r²SCAN with HSE06 band edges gives Cr at the Sc position in ScLu$_{3}$O$_{6}$ (R$\bar{3}$) (3a site at (0, 0, 0)) (remark: Its formation energy is below zero at every Fermi level, so either the crystal takes up this defect in bulk, or a competing phase that would limit it isn't listed) a transition level above valence band (0/-1) of 5.62 eV and a transition level below conduction band (0/-1) of 0.33 eV.

HSE06 predicts that Mg on La's site in LaAgOS (P4/nmm) (remark: The perfect crystal gains by a distortion that a defect or a carrier set off in another calculation, so it is probably unstable at 0 K, and these numbers are for the undistorted form) has a transition level above valence band (0/-1) of 0.02 eV and a transition level below conduction band (0/-1) of 2.35 eV.

HSE06 gives a Si-on-Mg antisite in high-pressure clinoenstatite (magnesium metasilicate) (C2/c) (4e (0, 0.1, 0.25)) (remark: further charges may be stable) a transition level above valence band (+2/0) of 4.75 eV and a transition level below conduction band (+2/0) of 1.89 eV.

DD-RSH-CAM predicts that a vacant O site in magnesium orthotellurate (R3) (site 9b, x/a = 0.05, y/b = 0.37, z/c = 0.28) (remark: further charges may be stable) has a transition level above valence band (+2/+1) of 3.81 eV, a transition level below conduction band (+2/+1) of 3.22 eV, a transition level above valence band (+1/0) of 4.19 eV and a transition level below conduction band (+1/0) of 2.84 eV.